## adlayer of CoCp on Co(0001), slab area 0.85 × 10⁻¹⁴ cm² per cell
rev-vdW-DF2 results
surface work function at 1.2 adsorbates/nm²: 4.43 eV
average net Bader charge on each adsorbate at 1.2 nm^-2: 0.09 e
surface work function at 3.5 adsorbates/nm²: 4.01 eV
average net Bader charge on each adsorbate at 3.5 nm^-2: -0.17 e
surface work function at 4.7 adsorbates/nm²: 3.94 eV
average net Bader charge on each adsorbate at 4.7 nm^-2: -0.24 e